Calculated properties

compound; space group; case; theory; remark; result
isolated neutral Ga–Hf atom pair; -; pair energy minus the sum of the isolated-atom energies, lowest state found; scalar-relativistic r2SCAN; not checked against measurements; "interatomic potential energy U(r) at r = 0.35 Å 7838.1 eV; interatomic potential energy U(r) at r = 0.4 Å 5279.6 eV; interatomic potential energy U(r) at r = 0.45 Å 3688.9 eV; interatomic potential energy U(r) at r = 0.5 Å 2647.5 eV; interatomic potential energy U(r) at r = 0.6 Å 1415.5 eV; interatomic potential energy U(r) at r = 0.7 Å 771.2 eV"
zinc-blende Si0.5Ge0.5; F-43m, cubic; point defect Si_i, ordered alloy, total magnetic moment 1 μB for q = +1 and 0 μB for q = 0; HISS; one charge is never the lowest (negative U); "ΔQ in the one-dimensional configuration coordinate diagram (+1/0) 4.94 amu^½ Å; maximum ionic displacement between the +1 and 0 charge states 0.63 angstrom"
gas-phase silylation reaction TiCl4 + SiHCl3 → Ti(SiCl3)Cl3 + HCl; -; -; transition-state theory with Eckart tunneling on CCSD(T)//ωB97X-D3(BJ); "not checked against measurements; its basis overbinds saddles with such heavy atoms, so the barrier is probably too low"; "log₁₀ of the second-order rate constant (cm³ molecule⁻¹ s⁻¹) in the infinite-pressure limit at 100 °C -43.2; log₁₀ of the second-order rate constant (cm³ molecule⁻¹ s⁻¹) in the infinite-pressure limit at 200 °C -37.0; log₁₀ of the second-order rate constant (cm³ molecule⁻¹ s⁻¹) in the infinite-pressure limit at 300 °C -32.9; log₁₀ of the second-order rate constant (cm³ molecule⁻¹ s⁻¹) in the infinite-pressure limit at 400 °C -30.1"
single N-for-O substitution in amorphous-phase In2O3; -; O site originally coordinated by three In at 2.07, 2.08 and 2.14 Å, Fermi level at the CBM, relative to ½N2 and ½O2; HISS; "a learned potential made the glass; not checked against measurements, and a related check on crystals missed; one site in one model"; "energy required to form the defect in charge state +1 5.79 eV; energy required to form the defect in charge state -1 4.43 eV"
gas-phase ion-pair formation e⁻ + AlH3(NEtMe2) → AlH2(NEtMe2)⁺ + H⁻ + e⁻; -; -; B2GP-PLYP-D3(BJ)//ωB97X-D3(BJ); not checked against measurements; 0 K thermochemical limit for the reaction 8.16 eV
(10-14)-oriented NiCl2 surface; -; ligand transfer Cl* + Zn(C2H5)2 → C2H5* + ZnCl(C2H5), which hands C2H5 to a top Ni atom (originally bonded to 5 Cl), A = 1.44 nm² per surface cell; RPBE//r2SCAN+rVV10; not checked against measurements; "ΔE_ads before reaction (negative if bound) 0.30 eV; reaction energy with the surface in its lowest-energy configuration found, separated reactants to separated products 0.67 eV"
hydroxylated monoclinic HfO2 (-111) facet with 2.3 terminal OH and 2.3 μ-OH groups per nm²; -; C atom (bonded to 3 H and O) of intact adsorbed SiMe3(OMe), adsorbed at a surface density of 0.76 × 10¹⁴ per cm²; PBEsol ΔSCF on r2SCAN+rVV10 geometries; "its lab check passed, but had no case like this; at best metastable, as a reacted form is lower"; carbon 1s ionisation energy referred to the adsorbate-free surface's vacuum level after calibration against a single measured line 291.71 eV
gaseous SiMe2(O2CH); -; name: (formato)dimethylsilicon; ωB97M-V//ωB97X-D3(BJ); not checked against measurements; adiabatic ionization energy (AIE) 5.64 eV
gaseous RuI2; -; name: ruthenium diiodide; ωB97M-V//ωB97X-D3(BJ); -; "Ru 4d AO contribution to the excess-electron MO (optimized anion) 64 %; Ru 5s AO contribution to the excess-electron MO (optimized anion) 28 %; I 5p AO contribution to the excess-electron MO (optimized anion) 7 %; r_rms of the extra electron's orbital in the relaxed anion 1.6 angstrom"
dissociative ionization channel e⁻ + SnH2F → SnH2⁺ + F + 2e⁻ (gas phase, cation as an ion–neutral complex); -; -; CCSD(T)//ωB97X-D3(BJ); not checked against measurements; 0 K thermochemical limit for the reaction 11.60 eV
hydroxylated β-Ga2O3 substrate, (010) face, OH site density 5.8 nm^-2 (terminal) and 5.8 nm^-2 (bridging); -; reaction O-H* + GaMe3 → O-GaMe2* + CH4 (first ligand exchange), lateral cell area of 1.37 nm²; r2SCAN+rVV10; -; "net Bader charge of the reacting H atom at the saddle point 0.47 e; net Bader charge of the reacting Ga atom at the saddle point 1.47 e; net Bader charge of the reacting C atom at the saddle point -0.46 e"
Ru(0001) surface with a 1/4 ML p(2×2) oxygen adlayer in hcp hollow sites; -; C atom (bonded to H and 2 C, and to Ru of the surface) of intact adsorbed MgCp2, adsorbed at a surface density of 0.99 × 10¹⁴ per cm²; r2SCAN ΔSCF on r2SCAN+rVV10 geometries; "its lab check passed, but had no case like this; partly dissociated, with a bond stretched by over 18%"; C 1s binding energy (referenced to the Fermi level, calibrated to one measured line) 283.46 eV